{"formula": "C₆H₆Al₂F₂O₄", "sg": "#2", "xc": "HSE06+D3", "theoretical electronic band gap [eV]": 4.53}
{"formula": "FeCo₄Cu₃", "sg": "#47", "case": "+3% biaxial strain parallel to (100)", "xc": "PBEsol+SOC", "theoretical electronic band gap [eV]": 0.00}
{"formula": "indium monobismuthide", "sg": "#187", "case": "ε_[0001] = +2%, uniaxial", "xc": "rev-vdW-DF2", "theoretical electronic band gap [eV]": 0.00}
{"formula": "CuRhAl₄", "sg": "#65", "xc": "LAK", "theoretical electronic band gap [eV]": 0.00}